Computed values

PBEsol+DMFT run on VCrPt4 [Pmmm], +3% uniaxial strain along [010], other dimensions held finished: calculated electronic band gap = 0.00 eV
PET-MAD-S 1.6+D3(BJ) (machine-learned potential) run on YTeBr [Pmmn, orthorhombic] (remark: without LO-TO splitting) finished: maximum zone-center phonon frequency (no LO-TO splitting) = 196 1/cm
HSE06 run on La₂AlInO₆ [P2₁/c, monoclinic] finished: calculated minimum direct energy gap = 5.963 eV
optB88-vdW run on Fe2NiGa [F-43m], on the lattice of Fe2NiSi finished: electronic density of states near the Fermi level (within about 0.2 eV) = 0.587 states/eV per atom, mean magnitude of the group velocity on the Fermi surface = 3.471 10⁵ m/s, spin polarization ratio near the Fermi energy = -16.03 %, highest spin moment of any atom = 2.527 μ_B
PBEsol run on In₃GaBi₄ [P4̄3m, cubic] finished: calculated electronic band gap = 0.00 eV
HSE06 run on IrRh2Zn [Cmmm] finished: calculated electronic band gap = 0.00 eV
optB88-vdW run on TaPd [P4/nmm] finished: calculated electronic band gap = 0.00 eV
mTASK run on CdBeZn₂S₄ [R3m, rhombohedral] finished: effective mass of electrons = 0.28 m₀